We ran r2SCAN+rVV10 on substitutional Cu on the Ta site (site 2 of 2) in TaSe₃ (P2₁/m) (1 in every 8 substituted) and found that its unit-cell edge length a is 9.915 Å, its unit-cell parameter b is 3.513 Å, its lattice parameter c is 10.61 Å, its ⟨d⟩ from the doped site to its 8 NNs is 2.944 Å and its relative change in mean atomic volume is 1.301 %. We ran HSE on a (010) slab of Pd₅Au₄Ag₂ (P1̄) (t_film = 4.8 Å) (remark: doubtful: it includes the strain energy of another functional's geometry) and found that its surface energy σ is 1.30 J/m2. When Na₆LaLuAs₄ (C2/m) is calculated with OFR2, the hole eff. mass (directional harmonic avg.) is 0.581 m_e. We ran r²SCAN on a (110) slab of La₃InGe (Fmmm) (t_film = 11.6 Å) and found that its electron work function is 3.00 eV. When a neutral Se-on-Te antisite defect (site 3 of 3) in Sr₆SeTe₅ (C2/m) (36-atom supercell) is calculated with r²SCAN, the mean radial displacement of the defect's first coordination shell (positive outward) is -0.095 Å and the max. displacement of host atoms is 0.102 Å. When substitutional Ru on the Nb site in A15 Nb₃Al (Pm3̄n) (1 in every 24 substituted) is calculated with r2SCAN+SOC, the density of states within about 0.4 eV of the Fermi energy is 1.094 states/eV per atom. When NbNiGe (I4/mmm) is calculated with optB86b-vdW (remark: doubtful: it includes the strain energy of another functional's geometry), the formation energy per atom is -0.45 eV atom⁻¹. When a neutral In-on-Pd antisite defect in PdIn₂ (I4/mcm) (24-atom cell, Pd-rich growth conditions) is calculated with GAM (remark: doubtful: it includes the strain energy of another functional's geometry), the defect formation enthalpy ΔH_f is 2.72 eV.